{"compound": "monoclinic Ge6 S4 Se2 Sn3 Te3", "space_group": "Cm", "method": "GGA-PBE", "energy of mixing ΔE_mix (reference states: SnGe2Se2Te and SnGe2S2Te, both in space group P3m1) [meV/atom]": 0.481}